| Formula | System | Theory | Remark | Adsorption energy E_ads (negative = bound) [eV] |
|---|---|---|---|---|
| H2O adsorbed on Cl-precovered Mo(110) with 8.9 Cl atoms per nm² | slab area 1.12 × 10⁻¹⁴ cm² per cell | RPBE//rev-vdW-DF2 | the same calculation in rev-vdW-DF2 missed its lab check on clean surfaces | 0.08 |